At the CCSD(T)//ωB97X-D3(BJ) level, gaseous RhF2(NH2) (name: amidodifluororhodium) (remark: not checked against measurements) shows an anion vertical detachment energy of 3.11 eV.
According to rev-vdW-DF2 with spin-orbit coupling, a parallel-stacked MoSe2-on-WSe2 heterobilayer in the AbA BcB configuration (stacking read from the bottom up, capitals denote anions, lattice-matched by strain, electrostatically doped in a symmetric double-gate geometry, carrier temperature 300 K, ions clamped) (remark: not checked against measurements) has a share of the carriers on layer 1 from the bottom with 3×10¹³ holes per cm² of 0.74, a share of the carriers on layer 2 from the bottom with 3×10¹³ holes per cm² of 0.26, a share of the carriers on layer 1 from the bottom with 1×10¹³ holes per cm² of 0.89, a share of the carriers on layer 2 from the bottom with 1×10¹³ holes per cm² of 0.11, a share of the carriers on layer 1 from the bottom with 0.3×10¹³ holes per cm² of 0.96 and a share of the carriers on layer 2 from the bottom with 0.3×10¹³ holes per cm² of 0.04.
At the RPBE//rev-vdW-DF2 level, the bond-breaking step that turns adsorbed CH3C(CH2)O into adsorbed CH3C(CH)O plus hydrogen adatom on N/Ti-terminated TiN(100) (remark: not checked against measurements) shows a reaction energy (each species adsorbed separately) of 0.88 eV.
According to r2SCAN-D4//ωB97X-D3(BJ), the gas-phase ion-pair formation e⁻ + Nb(OMe)2 → Nb(OMe)⁺ + OCH3⁻ + e⁻ (remark: not checked against measurements) has a thermochemical threshold energy at 0 K of 9.77 eV.
According to HSE06, Li at the Ga position (Li_Ga) in monoclinic Ga2O3 (most favourable atomic arrangement for each defect charge) (remark: not checked against measurements) has a relaxation volume (charge -2, Fermi level at the valence band top) of 3.6 Å³, a relaxation volume (charge -2, Fermi level at the conduction band bottom) of -11.2 Å³, a slope of the formation energy with tensile biaxial strain in the (001) plane (charge -2, Fermi level at the valence band top) of -52 meV/% and a slope of the formation energy with tensile strain under uniaxial stress along [100] (charge -2, Fermi level at the valence band top) of -7 meV/%.
At the LAK on r2SCAN geometries level, an O atom (bonded to 2 In and 2 Zn at 1.96 to 2.25 Å) in amorphous InGaZnO4 (defect-free, melt-quenched sample 8) (remark: such values missed their lab check; a learned potential made the glass) shows a quadrupole coupling C_Q of ¹⁷O of 1.21 MHz.
According to ωB97M-V//ωB97X-D3(BJ), gaseous SbH2(vinyl) (name: dihydrido(vinyl)antimony) (remark: not checked against measurements) has a vertical ionization energy of 9.29 eV and an adiabatic ionization energy (the cation is rearranged) of 7.48 eV.
At the r²SCAN level, Gd-substituted wurtzite Al0.67Sc0.33N (8.33% cation-site substitution) (fully relaxed, single Al28Sc16Gd4N48 SQS) shows a static permittivity perpendicular to c (at fixed strain) of 10.27 and a static permittivity along c (at fixed strain) of 13.93.
At the ωB97X-D3(BJ) level, the gas-phase ligand exchange SiHCl3 + Al(N(CH3)2)3 → SiHCl2N(CH3)2 + Al(N(CH3)2)2Cl shows a Si-Cl distance (reacting bond in the first reactant) of 2.03 Å, a Si-Cl Mayer bond order (reacting bond in the first reactant) of 1.22, a Hirshfeld charge on the Si in the first reactant of 0.35 e, a Al-N distance (reacting bond in the second reactant) of 1.78 Å, a Al-N Mayer bond order (reacting bond in the second reactant) of 1.11 and a Hirshfeld charge on the Al in the second reactant of 0.58 e.
According to r2SCAN-D4//ωB97X-D3(BJ), the gas-phase dissociative ionization e⁻ + dmp → CH2NMe2⁺ + C2H4 + 2 e⁻ (parent molecule: 3-dimethylaminopropyl radical) (remark: not checked against measurements) has a thermochemical threshold energy at 0 K of 6.35 eV.
According to binary-encounter-Bethe (BEB) theory on Hartree-Fock orbitals with an ωB97M-V threshold, gaseous Ru(PF3)4 (name: tetrakis(trifluorophosphine)ruthenium) (remark: not checked against measurements; Hartree-Fock's electronic state may differ from DFT's) has a total electron-impact ionization cross section at 10 eV of 0.218 Å², a total electron-impact ionization cross section at 12 eV of 0.635 Å², a total electron-impact ionization cross section at 15 eV of 1.62 Å², a total electron-impact ionization cross section at 20 eV of 3.79 Å², a total electron-impact ionization cross section at 30 eV of 10.6 Å² and a total electron-impact ionization cross section at 50 eV of 18.7 Å².
According to r²SCAN, C at the N position (C_N) in sinoite (Si2N2O) (in the q = +1 charge state) has a Bader charge of Si (mean over 3 atoms 1.8 Å from the defect's centre) of 3.08 e, a Bader charge of O (one atom 2.7 Å from the defect's centre) of -1.61 e, a Bader charge of N (mean over 2 atoms 2.8 Å from the defect's centre, the lower in value of 2 sorts there) of -2.30 e, a Bader charge of N (mean over 2 atoms 2.8 Å from the defect's centre, the higher in value of 2 sorts there) of -2.23 e, a Bader charge of O (mean over 2 atoms 2.8 Å from the defect's centre) of -1.62 e and a Bader charge of N (mean over 2 atoms 2.9 Å from the defect's centre) of -2.27 e.
According to ωB97M-V/SMD//B3LYP-D4, the aqueous cleavage of the Si-O bond of Si(OH)2F-OSiH3 (a cluster model of SiO2) by HF (no further explicit waters, etchant at 1 mol/L, an alternative to the lowest path found, associative path) (remark: this method missed its lab check; the vibrations don't confirm a saddle) has a Gibbs energy barrier at 25 °C (largest rise from the reactants or any minimum reached first) of 98.6 kJ/mol.
According to r2SCAN+rVV10, a vacuum-separated Hf0.5Zr0.5O2 (100) slab containing 7 cation layers and constructed from the monoclinic structure (space group P21/c) (alternately stacked hafnium and zirconium planes, uncoated) (remark: not checked against measurements) has a spacing between cation layers 1 and 2 (counted from the face with the higher vacuum level) of 2.202 Å, a spacing between cation layers 2 and 3 (counted from the face with the higher vacuum level) of 2.797 Å, a spacing between cation layers 3 and 4 (counted from the face with the higher vacuum level) of 2.246 Å, a spacing between cation layers 4 and 5 (counted from the face with the higher vacuum level) of 2.791 Å, a spacing between cation layers 5 and 6 (counted from the face with the higher vacuum level) of 2.219 Å and a spacing between cation layers 6 and 7 (counted from the face with the higher vacuum level) of 2.736 Å.
At the r2SCAN+rVV10 level, tetraisopropoxohafnium adsorbed on bare W(110) (1.48 nm² cell) shows a change in the cell's dipole moment on adsorption (positive if its positive end points outward) of 1.23 e Å, a change in work function on adsorption of -1.50 eV, a zero-point correction to the adsorption energy of -0.03 eV and a harmonic entropy of adsorption (250 °C, 1 bar) of -289 J/(mol K).
According to a collision-limit estimate on CCSD(T)//PBE0-D3(BJ), the gas-phase reaction SiH3(NEtMe) → SiH2(NEtMe) + H (remark: not checked against measurements) has a log10 of an upper bound on the high-pressure rate constant in s⁻¹ (200 °C) of -24.4, a log10 of an upper bound on the high-pressure rate constant in s⁻¹ (300 °C) of -17.2 and a log10 of an upper bound on the high-pressure rate constant in s⁻¹ (400 °C) of -12.2.
According to r2SCAN+rVV10, a surface O atom (bonded to H and Si, and to Hf of the adsorbate; level with the adsorbate-free surface's top heavy atom) beside the adsorbed product of the step Hf-O-H* + InMe3 → Hf-O-InMe2* + CH4 (earlier: HfCl4 binds at O-H and loses Cl as HCl, then H2O replaces the grafted group's Cl with OH, releasing HCl (three times)) on low-cristobalite SiO2 (101) facet terminated by single silanols at 4.9/nm² (surface coverage 0.61 nm⁻²) (remark: the product may have lower forms) has a bond length O-H of 0.97 Å, a bond length O-Si of 1.66 Å and a bond length O-Hf (to the adsorbate) of 2.31 Å.
At the RPBE//rev-vdW-DF2 level, the reaction Ti(N(CH3)2)4* → Ti(CH3NCH2)(N(CH3)2)3* + H* on Al-terminated Al3Ti(110) (remark: this method puts whole depositions too far uphill) shows a reaction energy (each species adsorbed separately) of 0.16 eV.
According to ωB97X-D3(BJ), gaseous MoF2Cl (name: chlorodifluoromolybdenum) has a harmonic wavenumber (mode 1 of 6 in ascending order) of 118 cm-1, a harmonic wavenumber (mode 2 of 6 in ascending order) of 128 cm-1, a harmonic wavenumber (mode 3 of 6 in ascending order) of 166 cm-1, a harmonic wavenumber (mode 4 of 6 in ascending order) of 430 cm-1, a harmonic wavenumber (mode 5 of 6 in ascending order) of 690 cm-1 and a harmonic wavenumber (mode 6 of 6 in ascending order) of 701 cm-1.
At the optB88-vdW//rev-vdW-DF2 level, the decomposition of surface-bound CH3OH to surface-bound CH3O and H on Rh(111) with 3.0 coadsorbed CH2CHCH2 per nm² (surface cell area 1.01 nm²) (remark: the same calculation in rev-vdW-DF2 missed its lab check on clean surfaces' barriers; any barrier to entering the layer is left out) shows an energy of the transition state relative to the gas-phase reactant of 0.14 eV.
At the HSE06 ΔSCF on r2SCAN geometries level, a Ga atom (neighbours O at 1.84, 1.90, 1.94, 1.96 and 2.03 Å; nearest metal Ga at 2.92 Å; 2.51 Å from the defect) at interstitial H (charge +1; as a hydroxyl; nearest metals Ga at 2.5 Å, Ga at 2.5 Å, Ga at 2.7 Å, Ga at 2.7 Å and Ga at 2.8 Å) in non-crystalline In–Ga–Zn oxide with [In]:[Ga]:[Zn] = 1:4:1 (remark: not checked against measurements; a learned potential made the glass; without the cell's charged background, about 0.2 eV higher per unit of positive charge) shows a core-level Ga 2p binding-energy shift (relative to its element's mean in the defect-free film) of 0.30 eV.
At the r2SCAN+rVV10 level, the band of the symmetric N-H stretch of weakly hydrogen-bonded NH2 bonded to Al (one mode per cell) at the reacting site after the step N-H* + Hf(NMe2)4 → N-Hf(NMe2)3* + HNMe2 on (10-10) face of AlN whose topmost Al atoms each carry one NH2 and whose topmost N atoms each carry one H (cell area 0.9 nm²) (remark: noisy force constants; the product may have lower forms; rough for a hydrogen-bonded group) shows an anharmonic wavenumber (Morse estimate) of 3319 cm-1.
According to B2GP-PLYP-D3(BJ)//ωB97X-D3(BJ), the DEA reaction of an isolated Cu(NH2) molecule yielding Cu⁻ and neutral NH2 (remark: not checked against measurements) has a thermochemical threshold energy at 0 K of 1.48 eV.
According to RPBE ΔSCF on r2SCAN+rVV10 geometries, a B atom (in BCl2; bonded to 2 Cl, and to 2 Ru of the surface) of reacted BCl3 (split into BCl2 (on Ru) and Cl (on Al and Ru)) on pristine RuAl (110) facet (surface coverage 1.00 nm⁻²) (remark: its lab check passed, but had no case like this; other products may be lower) has a core-level B 1s binding energy (from the Fermi level, calibrated to one measured line) of 190.86 eV.